First-principles data

crystal  space group  case  functional  remark  result
RuTiSr₂O₆  P4/mmm  +3.6% (100) biaxial strain, out-of-plane dimension fixed  PET-OMat-S (machine-learned potential)  -  E_strained − E_unstrained 34.74 meV atom⁻¹; average in-plane stress (tensile positive) 11.47 GPa
SnAu₅  R32  +1.6% (101̄0) biaxial strain, out-of-plane dimension fixed  PBEsol  doubtful  E_strained − E_unstrained 8.209 meV atom⁻¹
Zr₃Pb₂CaO₉  P4mm  (001) biaxial strain, ε = -1.5%  PET-MAD-S 1.6 (machine-learned potential)  -  E_strained − E_unstrained 4.364 meV atom⁻¹; average in-plane stress (tensile positive) -3.092 GPa
Hf₂SSe₃  P3m1  -1.5% (0001) biaxial strain, out-of-plane dimension fixed  LDA  -  E_strained − E_unstrained 4.792 meV atom⁻¹; average in-plane stress (tensile positive) -2.121 GPa